Simulation summary

crystal; case; method; remark; result
underdense amorphous InGaZnO4 of density 5.24 g/cm³; "O atom (bonded to 3 In and 1 Ga; 2.62 Å from the defect) at an O vacancy holding one H (charge +1; as H on metal; the missing O was bonded to 2 In and 1 Ga; nearest metals Ga at 1.8 Å, In at 2.3 Å, In at 2.4 Å, Ga at 3.3 Å and In at 3.4 Å)"; LAK on r2SCAN geometries; "such values missed their lab check; a learned potential made the glass"; quadrupole coupling C_Q of ¹⁷O -1.77 MHz
In-Ga-Zn oxide (amorphous, 1:3:6 metal atomic ratio); "O atom (of a hydroxyl; neighbours Zn at 2.04 Å (which has 5 O), Zn at 2.05 Å (4 O), Ga at 2.11 Å (5 O); H at 0.974 Å; 0.97 Å from the defect) at interstitial H (charge -1; as a hydroxyl; nearest metals Zn at 2.5 Å, Zn at 2.6 Å, Zn at 2.7 Å, Ga at 2.8 Å and Ga at 2.8 Å)"; LAK on r2SCAN geometries; "such values missed their lab check; a learned potential made the glass; metals trap two of the electrons, and in HSE06 such forms are almost never as stable as charge +1"; "quadrupole coupling C_Q of ¹⁷O -6.17 MHz; field-gradient asymmetry η 0.38"
In-Ga-Zn oxide (amorphous, 2:1:3 metal atomic ratio); "O atom (bonded to 4 Zn; 3.17 Å from the defect) at an O vacancy (charge 0; the missing O was bonded to 2 In, 1 Ga and 1 Zn; nearest metals Ga at 1.7 Å, In at 2.1 Å, In at 2.4 Å, Zn at 2.7 Å and Zn at 2.9 Å)"; LAK on r2SCAN geometries; "such values missed their lab check; a learned potential made the glass; it may ionize in a larger cell"; quadrupole coupling C_Q of ¹⁷O 1.46 MHz
In-Ga-Zn oxide (amorphous, 2:1:1 metal atomic ratio); "O atom (bonded to 1 In, 1 Ga and 2 Zn; 2.47 Å from the defect) at an O vacancy (charge 0; the missing O was bonded to 1 In, 1 Ga and 1 Zn; nearest metals Ga at 1.5 Å, In at 1.7 Å, Zn at 2.0 Å, Ga at 3.1 Å and Zn at 3.5 Å)"; HSE06 on r2SCAN geometries; "such values missed their lab check; a learned potential made the glass"; quadrupole coupling C_Q of ¹⁷O -3.46 MHz
In-Zn-O in the amorphous phase (In:Zn at. ratio 1:5); "O atom (bonded to 4 Zn; 2.86 Å from the defect) at interstitial H (charge -1; as H on metal; nearest metals Zn at 1.6 Å, Zn at 1.7 Å, Zn at 2.4 Å, Zn at 2.6 Å and Zn at 3.1 Å)"; r²SCAN; "such values missed their lab check; a learned potential made the glass; usually not the lowest form at this charge"; "quadrupole coupling C_Q of ¹⁷O -2.61 MHz; field-gradient asymmetry η 0.68"
In-Ga-Zn oxide (amorphous, 4:2:3 metal atomic ratio); O atom (bonded to 2 In and 1 Zn at 1.91 to 2.06 Å), pristine, quenched model 3; r2SCAN with semicore states; "such values missed their lab check; a learned potential made the glass"; quadrupole coupling C_Q of ¹⁷O 4.82 MHz
In-Ga-Zn oxide (amorphous, 1:1:2 metal atomic ratio); O atom (bonded to 3 In and 1 Zn at 1.97 to 2.33 Å), pristine, quenched model 4; HSE06 on r2SCAN geometries; "such values missed their lab check; a learned potential made the glass"; quadrupole coupling C_Q of ¹⁷O 1.89 MHz
glassy Ga2O3; "O atom (of a hydroxyl; neighbours Ga at 1.87 Å (which has 4 O), Ga at 1.89 Å (4 O); H at 0.975 Å; 0.98 Å from the defect) at an O vacancy holding two H (charge +2; as one H on metal and a hydroxyl; the missing O was bonded to 3 Ga; nearest metals Ga at 1.8 Å, Ga at 1.9 Å, Ga at 2.4 Å, Ga at 3.1 Å and Ga at 3.5 Å)"; HSE06 on r2SCAN geometries; "such values missed their lab check; a learned potential made the glass; the sign means little, as η is near 1"; "quadrupole coupling C_Q of ¹⁷O 5.69 MHz; field-gradient asymmetry η 0.91"
In-Zn-O in the amorphous phase (In:Zn at. ratio 1:3); "O atom (bonded to 1 In and 3 Zn; 2.86 Å from the defect) at interstitial H (charge -1; as H on metal; nearest metals Zn at 1.6 Å, Zn at 1.7 Å, In at 2.7 Å, Zn at 2.7 Å and In at 2.8 Å)"; LAK on r2SCAN geometries; "such values missed their lab check; a learned potential made the glass; usually not the lowest form at this charge"; quadrupole coupling C_Q of ¹⁷O 1.38 MHz
In-Zn-O in the amorphous phase (In:Zn at. ratio 1:2); "O atom (neighbours Zn at 2.01 Å (which has 4 O), Zn at 2.03 Å (5 O), In at 2.05 Å (4 O), In at 2.25 Å (4 O); 2.44 Å from the defect) at an O vacancy (charge 0; the missing O was bonded to 4 In; nearest metals In at 1.7 Å, In at 1.8 Å, In at 2.5 Å, Zn at 2.9 Å and In at 2.9 Å)"; HSE06 on r2SCAN geometries; "such values missed their lab check; a learned potential made the glass; includes a lasting rearrangement of the glass"; "quadrupole coupling C_Q of ¹⁷O 3.68 MHz; field-gradient asymmetry η 0.33"
In-Ga-Zn oxide (amorphous, 1:1:4 metal atomic ratio); "O atom (bonded to 1 Ga and 3 Zn; 2.96 Å from the defect) at an O vacancy (charge 0; the missing O was bonded to 1 In, 1 Ga and 1 Zn; nearest metals In at 1.9 Å, Zn at 2.0 Å, Ga at 2.0 Å, Zn at 3.2 Å and Zn at 3.3 Å)"; r²SCAN; "such values missed their lab check; a learned potential made the glass; it may ionize in a larger cell"; "quadrupole coupling C_Q of ¹⁷O 1.79 MHz; field-gradient asymmetry η 0.87"
In-Zn-O in the amorphous phase (In:Zn at. ratio 5:1); "O atom (bonded to 4 In; 3.81 Å from the defect) at interstitial H (charge -1; as a hydroxyl; nearest metals In at 2.7 Å, In at 2.8 Å, In at 2.8 Å, In at 2.8 Å and In at 2.9 Å)"; LAK on r2SCAN geometries; "such values missed their lab check; a learned potential made the glass; metals trap two of the electrons, and in HSE06 such forms are almost never as stable as charge +1; includes a lasting rearrangement of the glass"; quadrupole coupling C_Q of ¹⁷O -1.80 MHz
In-Ga-O in the amorphous phase (In:Ga at. ratio 3:1); O atom (bonded to 4 In at 2.13 to 2.40 Å), pristine, quenched model 3; r²SCAN; "such values missed their lab check; a learned potential made the glass"; "quadrupole coupling C_Q of ¹⁷O -1.90 MHz; field-gradient asymmetry η 0.81"
amorphous In-Ga-Zn oxide (In:Ga:Zn = 1:3:2); "O atom (bonded to 1 Ga and 2 Zn; 1.89 Å from the defect) at interstitial H (charge +1; as a hydroxyl; nearest metals Zn at 2.5 Å, In at 2.7 Å, Zn at 2.8 Å, Ga at 3.0 Å and Zn at 3.0 Å)"; r²SCAN; "such values missed their lab check; a learned potential made the glass; the sign means little, as η is near 1"; "quadrupole coupling C_Q of ¹⁷O -3.58 MHz; field-gradient asymmetry η 0.92"
In-Ga-Zn oxide (amorphous, 10:1:1 metal atomic ratio); "O atom (bonded to 3 In; to 4 In without the defect; 3.17 Å from the defect) at an O vacancy (charge 0; the missing O was bonded to 3 In; nearest metals In at 1.8 Å, In at 2.3 Å, In at 2.3 Å, In at 3.1 Å and In at 3.6 Å)"; HSE06 on r2SCAN geometries; "such values missed their lab check; a learned potential made the glass; it may ionize in a larger cell"; quadrupole coupling C_Q of ¹⁷O 2.61 MHz
In-Ga-O in the amorphous phase (In:Ga at. ratio 1:5); "O atom (bonded to 3 Ga; 3.82 Å from the defect) at interstitial H (charge -1; as H on metal; nearest metals Ga at 1.6 Å, Ga at 2.6 Å, Ga at 3.1 Å, Ga at 3.2 Å and Ga at 3.3 Å)"; HSE06 on r2SCAN geometries; "such values missed their lab check; a learned potential made the glass; usually not the lowest form at this charge"; quadrupole coupling C_Q of ¹⁷O 6.14 MHz
amorphous In-Ga-Zn oxide (In:Ga:Zn = 3:2:1); "O atom (bonded to 3 In and 1 Ga; 3.91 Å from the defect) at an O vacancy holding one H (charge -1; as H on metal; the missing O was bonded to 3 In and 1 Ga; nearest metals Ga at 2.0 Å, In at 2.3 Å, In at 2.3 Å, In at 2.8 Å and Zn at 3.5 Å)"; LAK on r2SCAN geometries; "such values missed their lab check; a learned potential made the glass; it may ionize in a larger cell; metals trap two of the electrons, and in HSE06 such forms are almost never as stable as charge +1; includes a lasting rearrangement of the glass; the sign means little, as η is near 1"; quadrupole coupling C_Q of ¹⁷O -1.31 MHz
In-Ga-Zn oxide (amorphous, 4:1:1 metal atomic ratio); O atom (bonded to 3 In and 1 Ga at 2.05 to 2.42 Å), pristine, quenched model 3; HSE06 on r2SCAN geometries; "such values missed their lab check; a learned potential made the glass"; quadrupole coupling C_Q of ¹⁷O -2.85 MHz
amorphous In-Ga-Zn oxide (In:Ga:Zn = 2:1:2); "O atom (bonded to 2 In and 2 Zn; 3.71 Å from the defect) at interstitial H (charge +1; as a hydroxyl; nearest metals Ga at 2.3 Å, Ga at 2.5 Å, Zn at 2.7 Å, Ga at 3.3 Å and In at 3.3 Å)"; r²SCAN; "such values missed their lab check; a learned potential made the glass; includes a lasting rearrangement of the glass"; "quadrupole coupling C_Q of ¹⁷O -1.73 MHz; field-gradient asymmetry η 0.36"
In-Ga-Zn oxide (amorphous, 5:1:6 metal atomic ratio); O atom (bonded to 1 Ga and 3 Zn at 1.87 to 2.14 Å), pristine, quenched model 3; r2SCAN with semicore states; "such values missed their lab check; a learned potential made the glass; the sign means little, as η is near 1"; quadrupole coupling C_Q of ¹⁷O 4.50 MHz
In-Ga-Zn oxide (amorphous, 1:2:1 metal atomic ratio); "O atom (bonded to 1 In, 1 Ga and 1 Zn; 3.04 Å from the defect) at an O vacancy (charge +2; the missing O was bonded to 1 Ga and 3 Zn; nearest metals Zn at 2.2 Å, Zn at 2.4 Å, Ga at 2.7 Å, Zn at 2.9 Å and In at 3.5 Å)"; HSE06 on r2SCAN geometries; "such values missed their lab check; a learned potential made the glass"; quadrupole coupling C_Q of ¹⁷O 4.87 MHz
In-Ga-Zn oxide (amorphous, 3:1:1 metal atomic ratio); "O atom (bonded to 4 In; to 3 In without the defect; 3.36 Å from the defect) at interstitial H (charge -1; as a hydroxyl; nearest metals In at 2.7 Å, In at 2.8 Å, In at 2.9 Å, Ga at 2.9 Å and Zn at 3.1 Å)"; LAK on r2SCAN geometries; "such values missed their lab check; a learned potential made the glass; it may ionize in a larger cell; metals trap two of the electrons, and in HSE06 such forms are almost never as stable as charge +1; includes a lasting rearrangement of the glass"; quadrupole coupling C_Q of ¹⁷O -1.85 MHz
In-Ga-Zn oxide (amorphous, 3:1:2 metal atomic ratio); "O atom (bonded to 2 In, 1 Ga and 1 Zn; 3.88 Å from the defect) at an O vacancy holding one H (charge +1; as H on metal; the missing O was bonded to 4 In; nearest metals In at 2.0 Å, In at 2.3 Å, In at 2.4 Å, In at 2.4 Å and In at 3.4 Å)"; r²SCAN; "such values missed their lab check; a learned potential made the glass; the structure isn't a minimum in HSE06; includes a lasting rearrangement of the glass"; "quadrupole coupling C_Q of ¹⁷O 3.75 MHz; field-gradient asymmetry η 0.57"
glassy In2O3; "O atom (bonded to 4 In; 3.32 Å from the defect) at an O vacancy (charge 0; the missing O was bonded to 3 In; nearest metals In at 1.9 Å, In at 2.4 Å, In at 3.1 Å, In at 3.7 Å and In at 3.8 Å)"; r²SCAN; "such values missed their lab check; a learned potential made the glass; the structure isn't a minimum in HSE06; it may ionize in a larger cell; includes a lasting rearrangement of the glass"; "quadrupole coupling C_Q of ¹⁷O -2.41 MHz; field-gradient asymmetry η 0.52"